{"formula": "MgCd4Hg3Te8", "sg": "P3m1", "xc": "GGA-PBEsol", "GH [GPa]": 13.00, "modulus of elasticity (Hill average) [GPa]": 35.23, "elastic modulus C11 [GPa]": 59.36, "elastic modulus C12 [GPa]": 34.47, "elastic modulus C13 [GPa]": 27.02, "elastic modulus C33 [GPa]": 68.14}
{"formula": "Y2ZnGeO6", "sg": "R3", "xc": "LDA", "GH [GPa]": 62.42, "modulus of elasticity (Hill average) [GPa]": 163.1, "elastic modulus C11 [GPa]": 310.1, "elastic modulus C12 [GPa]": 169.5, "elastic modulus C13 [GPa]": 83.48}
{"formula": "magnesium iron hydride (Mg2FeH6)", "sg": "Fm-3m, no. 225", "xc": "GGA-PBEsol", "GH [GPa]": 65.17, "modulus of elasticity (Hill average) [GPa]": 155.6, "elastic modulus C11 [GPa]": 173.6, "elastic modulus C12 [GPa]": 40.09, "elastic modulus C44 [GPa]": 64.12}
{"formula": "MgNbPt2", "sg": "P4/mmm", "xc": "HSEsol", "GH [GPa]": 106.5, "modulus of elasticity (Hill average) [GPa]": 268.3, "elastic modulus C11 [GPa]": 383.7, "elastic modulus C12 [GPa]": 65.28, "elastic modulus C13 [GPa]": 132.5, "elastic modulus C33 [GPa]": 257.9}
{"formula": "Ag2CuPSe4", "sg": "I-4, no. 82", "xc": "PET-MAD-S 1.6 (machine-learned potential)", "GH [GPa]": 13.07, "modulus of elasticity (Hill average) [GPa]": 36.36, "elastic modulus C11 [GPa]": 72.42, "elastic modulus C12 [GPa]": 53.73, "elastic modulus C13 [GPa]": 48.34, "elastic modulus C33 [GPa]": 59.08}
{"formula": "scandium silver silicide (ScAg2Si2)", "sg": "I4/mmm, no. 139", "xc": "PET-OMat-S (machine-learned potential)", "GH [GPa]": 37.09, "modulus of elasticity (Hill average) [GPa]": 99.02, "elastic modulus C11 [GPa]": 135.4, "elastic modulus C12 [GPa]": 77.39, "elastic modulus C13 [GPa]": 78.20, "elastic modulus C33 [GPa]": 166.1}
{"formula": "indium gallium aluminum antimonide (In3GaAl2Sb6)", "sg": "Cm, no. 8", "xc": "MACE-MPA-0 (machine-learned potential)", "GH [GPa]": 20.67, "modulus of elasticity (Hill average) [GPa]": 53.82, "highest Γ-point phonon frequency of the simulation cell [cm⁻¹]": 288.0, "formation energy referenced to the Cm phases of Ga2AlSb3 and In2AlSb3 [meV/atom]": -1.591, "Poisson's ratio (Hill)": 0.302, "empirically estimated Vickers hardness [GPa]": 3.122}
{"formula": "GaAlBAs3", "sg": "Imm2", "xc": "PET-MAD-S 1.6 (machine-learned potential)", "GH [GPa]": 56.26, "modulus of elasticity (Hill average) [GPa]": 137.2, "Poisson's ratio (Hill)": 0.220, "empirically estimated Vickers hardness [GPa]": 8.496, "aggregate compressional wave velocity VP [km s⁻¹]": 5.776, "shear sound speed (polycrystalline) [km s⁻¹]": 3.463}
{"formula": "InB3As2Sb2", "sg": "C2", "xc": "GGA-PBEsol", "GH [GPa]": 62.98, "modulus of elasticity (Hill average) [GPa]": 153.9, "highest Γ-point phonon frequency of the simulation cell [cm⁻¹]": 596.8, "Poisson's ratio (Hill)": 0.222, "empirically estimated Vickers hardness [GPa]": 9.510, "aggregate compressional wave velocity VP [km s⁻¹]": 5.433}
{"formula": "SrPtTeO6", "sg": "P312", "xc": "MACE-MPA-0 (machine-learned potential)", "GH [GPa]": 40.94, "modulus of elasticity (Hill average) [GPa]": 107.2, "elastic modulus C11 [GPa]": 187.8, "elastic modulus C12 [GPa]": 86.79, "elastic modulus C13 [GPa]": 50.99, "elastic modulus C33 [GPa]": 122.3}
{"formula": "Hf-Cu-Ni compound HfCuNi", "sg": "I4mm, no. 107", "xc": "PET-OMat-S (machine-learned potential)", "GH [GPa]": 57.20, "modulus of elasticity (Hill average) [GPa]": 151.8, "elastic modulus C11 [GPa]": 186.1, "elastic modulus C12 [GPa]": 136.1, "elastic modulus C13 [GPa]": 103.9, "elastic modulus C33 [GPa]": 261.5}
{"formula": "barium cadmium silver germanide (BaCdAgGe2)", "sg": "I-4m2, no. 119", "xc": "PET-OMAD-S (machine-learned potential)", "GH [GPa]": 32.00, "modulus of elasticity (Hill average) [GPa]": 80.96, "elastic modulus C11 [GPa]": 98.67, "elastic modulus C12 [GPa]": 23.66, "elastic modulus C13 [GPa]": 46.04, "elastic modulus C33 [GPa]": 89.91}
{"formula": "ordered Sr0.5Ba0.5O2", "sg": "C2/m, no. 12", "xc": "PET-MAD-S 1.6 (machine-learned potential)", "GH [GPa]": 43.55, "modulus of elasticity (Hill average) [GPa]": 110.1, "Poisson's ratio (Hill)": 0.264, "aggregate compressional wave velocity VP [km s⁻¹]": 5.082, "shear sound speed (polycrystalline) [km s⁻¹]": 2.877, "Debye temperature from elastic constants [K]": 384.6}
{"formula": "Pt2BrCl5I2", "sg": "Cm", "xc": "PET-OMAD-S+D3(BJ) (machine-learned potential)", "GH [GPa]": 17.14, "modulus of elasticity (Hill average) [GPa]": 44.44, "highest Γ-point phonon frequency of the simulation cell [cm⁻¹]": 332.4, "formation energy referenced to the C2/m phases of PtCl3I and PtBr3I [meV/atom]": -5.879, "Poisson's ratio (Hill)": 0.296}
{"formula": "lithium magnesium mercury antimonide (Li2MgHgSb2)", "sg": "P-4m2, no. 115", "xc": "PET-OMAD-S (machine-learned potential)", "GH [GPa]": 19.78, "modulus of elasticity (Hill average) [GPa]": 50.55, "elastic modulus C11 [GPa]": 68.16, "elastic modulus C12 [GPa]": 19.03, "elastic modulus C13 [GPa]": 27.37, "elastic modulus C33 [GPa]": 57.60}
{"formula": "rock-salt ZnO", "sg": "Fm-3m", "xc": "LDA", "GH [GPa]": 76.00, "modulus of elasticity (Hill average) [GPa]": 203.3, "elastic modulus C11 [GPa]": 288.8, "elastic modulus C12 [GPa]": 169.2, "elastic modulus C44 [GPa]": 89.19, "experiment": "ZnO (hexagonal, P63mc): Young's modulus 122 GPa (polycrystal, 293 K); ZnO (wurtzite, P63mc): shear modulus 45 GPa"}